{"compound": "fluorinated monoclinic HfO2(001), with 7.6 bridging F per nm²", "system": "surface Hf atom (bonded to 4 O and 2 F, and to Cl of the adsorbate; 1.0 Å below the adsorbate-free surface's top heavy atom; Hf-O 2.02 to 2.24 Å, Hf-F 2.08 to 2.11 Å, Hf-adsorbate Cl 2.75 Å) beside intact adsorbed AlCl3, coverage 0.95 per nm²", "method": "r2SCAN on r2SCAN+rVV10 geometries", "remark": "one of several forms of this termination; the surface is metastable, as it has a lower form", "ground-state QTAIM charge of Hf [e]": 2.68, "final-state Bader charge of Hf, including the core-hole charge [e]": 2.82}